Q: What does LDA give for ZrAuGe$_{2}$ in P4/nmm?
A: The density of states within about 0.2 eV of the Fermi level is 0.410 states/eV per atom.